{"compound": "selenium-doped GaP (F-43m) with a dopant concentration of 3.9×10²⁰ atoms/cm³ (1.56% of the phosphorus replaced)", "system": "periodic array of neutral dopants, at the undoped r2SCAN lattice", "method": "r2SCAN meta-GGA", "remark": "the same calculation in HSE06 missed its lab check", "optical effective mass change with SOC relative to the value without SOC (undoped host, rigid bands, equal electron count) [%]": 0.0}